First-principles data

| Crystal | Symmetry | Case | Method | Remark | Result |
|---|---|---|---|---|---|
| single-layer MoS2 with an amorphous Al2O3 overlayer | - | Al atom (bonded to 4 O at 1.71 to 1.86 Å; 1.7 Å from the defect's centre; 1.9 Å into the amorphous Al2O3 from the interface) at an O dangling bond (backed by two Al) (charge -1; 1.6 Å into the amorphous Al2O3 from the interface) in a stack | r2SCAN ΔSCF on HSE06+D3(BJ) geometries | atoms' shifts narrowly missed their lab check; one small model of the interface; the frozen core made Al's shifts 12% off in test molecules | Al 2p binding energy shift relative to the average inside the defect-free amorphous Al2O3 -1.64 eV |
| Al2O3/4H-SiC(0001) stack | - | Al atom (bonded to 3 O at 1.77 to 2.17 Å and 1 C at 1.91 Å; 2.1 Å from the defect's centre; 0.9 Å into the amorphous Al2O3 from the interface at the C face (000-1) of 4H-SiC) at an O vacancy (charge +2; 1.8 Å into the amorphous Al2O3 from the interface at the C face (000-1) of 4H-SiC) in a stack | PBEsol ΔSCF on HSE06 geometries | atoms' shifts narrowly missed their lab check; one small model of the interface; includes a wider rearrangement of the stack; atoms move off their sites; the frozen core made Al's shifts 12% off in test molecules | Al 2p core-level shift relative to the same atom in the defect-free structure 1.03 eV; ΔEB^initial(Al 2p) vs. the same atom without the defect 1.31 eV; ΔEB^final(Al 2p), screening term only, vs. the same atom without the defect -0.28 eV |
| all-amorphous ZrO2-on-Al2O3 stack | - | Al atom (bonded to 5 O at 1.78 to 1.96 Å; 3.5 Å from the defect's centre; 2.3 Å into the amorphous Al2O3 from the interface) at interstitial H (charge +1; 1.8 Å into the amorphous Al2O3 from the interface) in a stack | PBEsol ΔSCF on HSE06 geometries | atoms' shifts narrowly missed their lab check; one small model of the interface; the frozen core made Al's shifts 12% off in test molecules | Al 2p core-level shift relative to the same atom in the defect-free structure 0.28 eV; ΔEB^initial(Al 2p) vs. the same atom without the defect 0.28 eV; ΔEB^final(Al 2p), screening term only, vs. the same atom without the defect 0.00 eV |
| wurtzite AlN | P63mc | Ca on Al's site next to a vacancy of N, charge -2, atom: Al with 3 N at 1.92 to 1.98 Å, 1.9 Å from the defect | HSE06 ΔSCF on r2SCAN geometries | such values missed their lab check, which had only other elements | Al 2p core-electron binding energy shift (ΔCEBE) relative to the pristine lattice -1.67 eV |
| rhombohedral LaAlO3 | - | v(O)-Hf(Al) pair, charge +1, atom: Al with 5 O at 1.90 to 1.91 Å, 1.9 Å from the defect | HSE06 ΔSCF on r2SCAN geometries | such values missed their lab check, which had only other elements | Al 2p core-electron binding energy shift (ΔCEBE) relative to the pristine lattice -0.23 eV |
| amorphous Al2O3 between Mo(110) electrodes with 6.2 more O per nm² | - | Al atom (bonded to 4 O at 1.76 to 2.04 Å and 1 N at 1.85 Å; bonded to the added N; 2.6 Å into the amorphous Al2O3 from the electrode's outer plane) at N on O's site (1.0 Å outside the electrode's outer plane) in a stack | LAK ΔSCF on r2SCAN geometries | atoms' shifts narrowly missed their lab check; one small model of the interface; the stack has a lower, rebuilt form; includes a wider rearrangement of the stack; atoms move off their sites; the frozen core made Al's shifts 12% off in test molecules | Al 2p core-level shift relative to the same atom in the defect-free structure -0.35 eV |
| all-amorphous Al2O3-on-InGaZn4O7 stack | - | Al atom (bonded to 4 O at 1.70 to 1.80 Å; 2.7 Å from the defect's centre; 1.4 Å into the amorphous InGaZn4O7 from the interface) at an O vacancy with added N (charge +2; spin moment 1 μB; 0.6 Å into the amorphous InGaZn4O7 from the interface) in a stack | HSE06 ΔSCF | atoms' shifts narrowly missed their lab check; one small model of the interface; the mean of any spin-split line; includes a wider rearrangement of the stack; the frozen core made Al's shifts 12% off in test molecules; includes this model's interface dipole | Al 2p binding energy shift relative to the average inside the defect-free amorphous Al2O3 0.31 eV |
| amorphous Al2O3 capacitor with TaN(001) electrodes and 4.8 excess O atoms per nm² | - | Al atom (bonded to 1 F at 1.71 Å and 3 O at 1.75 to 1.79 Å; bonded to the added F; 3.5 Å into the amorphous Al2O3 from the electrode's outer plane) at interstitial F (2.0 Å into the amorphous Al2O3 from the electrode's outer plane) in a stack | r2SCAN ΔSCF | atoms' shifts narrowly missed their lab check; one small model of the interface; the stack has a lower, rebuilt form; the frozen core made Al's shifts 12% off in test molecules | Al 2p core-level shift relative to the same atom in the defect-free structure 0.51 eV |
| all-amorphous Al2O3-on-InGaZnO4 stack | - | Al atom (bonded to 4 O at 1.74 to 2.15 Å and 1 S at 2.35 Å; bonded to the added S; 3.3 Å into the amorphous Al2O3 from the interface) at an O vacancy with added S (charge +2; 5.6 Å into the amorphous Al2O3 from the interface) in a stack | r2SCAN ΔSCF on HSE06 geometries | atoms' shifts narrowly missed their lab check; one small model of the interface; includes a wider rearrangement of the stack; the frozen core made Al's shifts 12% off in test molecules | Al 2p binding energy shift relative to the average inside the defect-free amorphous Al2O3 0.82 eV |
| cubic diamond (C) | - | Al(C)-Al(C) pair, charge 0, atom: Al with 9 C at 1.77 to 2.15 Å and 1 Al at 2.21 Å, part of the defect | HSE06 ΔSCF on r2SCAN geometries | such values missed their lab check, which had only other elements; one k-point can split like atoms by about 0.3 eV | ΔEB(Al 2p) relative to Al_C (q = -1) 4.38 eV |
| Al0.25Ga0.75N(0001)–Al2O3 interface structure | - | Al atom (bonded to 1 H at 1.78 Å, 3 O at 1.83 to 2.17 Å and 1 N at 1.91 Å; 1.9 Å from the defect's centre; 1.1 Å into the amorphous Al2O3 from the interface at the N face (000-1) of Al0.25Ga0.75N) at an O vacancy (charge 0; 1.7 Å into the amorphous Al2O3 from the interface at the N face (000-1) of Al0.25Ga0.75N) in a stack | r2SCAN ΔSCF on HSE06 geometries | atoms' shifts narrowly missed their lab check; one small model of the interface; the glass has partly ordered; atoms move off their sites; a bond of the stack has broken; the frozen core made Al's shifts 12% off in test molecules; includes this model's interface dipole | Al 2p binding energy minus its average over interior sites of the Al0.25Ga0.75N without the defect 1.67 eV |
| Ti3AlC(001)/a-HfO2/Ti3AlC(001) MIM structure | - | Al atom (bonded to 1 N at 1.84 Å and 7 Ti at 2.79 to 3.17 Å; bonded to the added N; in the electrode's outer plane) at N on O's site (1.6 Å into the amorphous HfO2 from the electrode's outer plane) in a stack | PBEsol ΔSCF on r2SCAN geometries | atoms' shifts narrowly missed their lab check; one small model of the interface; the stack's own moments are left out; the frozen core made Al's shifts 12% off in test molecules | Al 2p core-level shift relative to the same atom in the defect-free structure -0.39 eV; ΔEB^initial(Al 2p) vs. the same atom without the defect -0.41 eV; ΔEB^final(Al 2p), screening term only, vs. the same atom without the defect 0.02 eV |
| amorphous Al2O3 on amorphous InGa3Zn2O8 | - | Al atom (bonded to 3 O at 1.74 to 1.77 Å and 1 N at 1.81 Å; bonded to the added N; 0.3 Å into the amorphous InGa3Zn2O8 from the interface) at an O vacancy with added NH (charge 0; 0.6 Å into the amorphous Al2O3 from the interface) in a stack | r2SCAN ΔSCF on HSE06 geometries | atoms' shifts narrowly missed their lab check; one small model of the interface; includes a wider rearrangement of the stack; the frozen core made Al's shifts 12% off in test molecules; includes this model's interface dipole | Al 2p binding energy shift relative to the average inside the defect-free amorphous Al2O3 -0.78 eV |